DFT (r2SCAN) run on amorphous InGaZnO4, Ga atom (with a share of the trapped electrons; neighbours O at 1.86, 1.89 and 1.91 Å; nearest metal Ga at 2.71 Å; 1.53 Å from the defect) at an O vacancy (charge 0; the missing O was bonded to 1 In, 2 Ga and 1 Zn; nearest metals Ga at 1.5 Å, Ga at 1.7 Å, Zn at 2.2 Å, In at 2.4 Å and Ga at 3.5 Å) (remark: such values missed their lab check; a learned potential made the glass) finished: nuclear quadrupole coupling constant C_Q of ⁷¹Ga = -7.6 MHz, asymmetry parameter of the nuclear quadrupole interaction = 0.77
LAK on r2SCAN geometries run on amorphous In-Ga-Zn oxide (In:Ga:Zn = 1:3:2), Ga atom (bonded to 4 O; 3.38 Å from the defect) at an O vacancy (charge +2; the missing O was bonded to 1 Ga and 2 Zn; nearest metals Zn at 2.4 Å, Zn at 2.6 Å, Ga at 2.8 Å, Ga at 3.4 Å and Ga at 3.4 Å) (remark: such values missed their lab check; a learned potential made the glass) finished: nuclear quadrupole coupling constant C_Q of ⁷¹Ga = 9.7 MHz
HSE06 on r2SCAN geometries run on amorphous Ga2O3 (a-Ga2O3), Ga atom (bonded to 5 O; 2.81 Å from the defect) at an O vacancy holding two H (charge +2; as one H on metal and a hydroxyl; the missing O was bonded to 3 Ga; nearest metals Ga at 1.8 Å, Ga at 1.9 Å, Ga at 2.4 Å, Ga at 3.1 Å and Ga at 3.5 Å) (remark: such values missed their lab check; a learned potential made the glass) finished: nuclear quadrupole coupling constant C_Q of ⁷¹Ga = 16.9 MHz
DFT (r2SCAN) run on amorphous gallium-zinc oxide (1:1 Ga:Zn), Ga atom (bonded to 4 O at 1.81 to 1.86 Å), undefected host, quenched structure no. 1 (remark: such values missed their lab check; a learned potential made the glass) finished: nuclear quadrupole coupling constant C_Q of ⁷¹Ga = -8.8 MHz, asymmetry parameter of the nuclear quadrupole interaction = 0.81
HSE06 on r2SCAN geometries run on amorphous multicomponent oxide with In, Ga and Zn cations in a mole ratio of 1:2:1, Ga atom (bonded to 4 O; 2.93 Å from the defect) at an O vacancy (charge +2; the missing O was bonded to 2 Ga and 1 Zn; nearest metals Zn at 2.1 Å, Ga at 2.7 Å, Ga at 2.9 Å, Ga at 3.3 Å and Ga at 3.3 Å) (remark: such values missed their lab check; a learned potential made the glass; includes a lasting rearrangement of the glass) finished: nuclear quadrupole coupling constant C_Q of ⁷¹Ga = -35.6 MHz
HSE06 on r2SCAN geometries run on amorphous multicomponent oxide with In, Ga and Zn cations in a mole ratio of 2:2:1, Ga atom (bonded to 4 O; 3.91 Å from the defect) at interstitial H (charge -1; as H on metal; nearest metals In at 1.9 Å, In at 2.0 Å, Ga at 2.8 Å, Ga at 3.0 Å and In at 3.3 Å) (remark: such values missed their lab check; a learned potential made the glass; usually not the lowest form at this charge) finished: nuclear quadrupole coupling constant C_Q of ⁷¹Ga = 31.6 MHz
LAK on r2SCAN geometries run on amorphous In-Ga-Zn oxide (In:Ga:Zn = 1:3:6), Ga atom (bonded to 4 O; 3.42 Å from the defect) at interstitial H (charge -1; as a hydroxyl; nearest metals Zn at 2.3 Å, Zn at 2.4 Å, Ga at 2.4 Å, Zn at 2.7 Å and Zn at 2.9 Å) (remark: such values missed their lab check; a learned potential made the glass; metals trap two of the electrons, and in HSE06 such forms are almost never as stable as charge +1) finished: nuclear quadrupole coupling constant C_Q of ⁷¹Ga = -18.9 MHz